Simulation summary

Calculations on BiAtCl2 in C2/m with r2SCAN+rVV10 shifted to the HSE06 gap yield a refractive index at long wavelengths of 2.37, an electronic permittivity of 5.61, a refractive index at 589 nm of 2.56, a birefringence at long wavelengths of 0.363, a birefringence at 589 nm of 0.511 and a Abbe number of 8.6.

Calculations on rhombohedral Cu2Ir3 in No. 166 with r²SCAN yield a field gradient Vzz (Cu) of -2.37 ×10²¹ V/m², a field gradient's asymmetry (Cu) of 0.00, a quadrupole coupling size (Cu) of 12.6 MHz and a highest NQR line (Cu) of 6.29 MHz.

Calculations on orthorhombic AlNiLa in No. 62 with r²SCAN yield a reflectance (450 nm) of 56 %, a reflectance (550 nm) of 52 %, a reflectance (633 nm) of 55 % and a reflectance (650 nm) of 56 %.

Calculations on monoclinic C8H16MnN8O6 in No. 14 with r2SCAN+rVV10 yield a hole mass (along a) of 41 m_e.

With r²SCAN, we obtain for tetragonal Zn4Pt4Ca in No. 137 a nearest neighbours (Zn–Zn) of 2.50 Å, a nearest neighbours (Pt–Zn) of 2.52 Å and a nearest neighbours (Ca–Zn) of 3.15 Å.

With r²SCAN, we obtain for AcNiSn2 in Cmcm a states at the Fermi level of 0.45 per eV per atom.

Calculations on cubic AlCuCoNb in No. 216 with r²SCAN yield a reflectance (450 nm) of 49 %, a reflectance (550 nm) of 51 %, a reflectance (633 nm) of 58 % and a reflectance (650 nm) of 58 %.

Calculations on monoclinic C2H7NO2S in No. 14 with r2SCAN+rVV10 yield a distance to the next valence band of 0.00 eV.

Calculations on orthorhombic Al3Sr2Ge in No. 25 with r²SCAN yield a mean interband ε2 from 800 to 2500 nm of 9.6.

Calculations on rhombohedral GaRh4Mn2Ge in No. 166 with r²SCAN yield an interband ε2 (3 eV) of 11 and an interband ε2 (5 eV) of 9.0.

With r²SCAN, we obtain for orthorhombic Sn2Al2Ca2O9 in No. 60 a mean Bader charge (Ca) of 1.61 e, a mean Bader charge (Al) of 2.56 e, a mean Bader charge (Sn) of 2.56 e and a mean Bader charge (O) of -1.50 e.

With r²SCAN, we obtain for triclinic PtPd7Mn4 in No. 2 a sizes of spin moments (with spin-orbit coupling, Mn) of 4.10 μB.